Calculated properties

Crystal  Space group  System  Theory  Work function [eV]
V2PaSi2C(0 0 1) slab  I4/mmm, No. 139  -  r2SCAN  4.94
TcSi(1 0 0) slab  Pm-3m, No. 221  -  r2SCAN  4.88
Cu3Mg2Ge(11-20) slab  P6_3/mmc, No. 194  -  r2SCAN  4.23
Hf7N(10-10) slab  P6_3/mmc, No. 194  -  PBEsol  3.91
Cu2IrRu(0001) slab  P-3m1, No. 164  -  r2SCAN  4.46
Zr7AgGa2  P4/mmm  (115) surface  PBEsol  4.11
SnHg2Ag2NbZr14(2 1 1) slab  P4_2/m, No. 84  -  r2SCAN+rVV10  3.62
Re3Nb2Ta(1 1 0) slab  Cmmm, No. 65  -  r2SCAN  4.10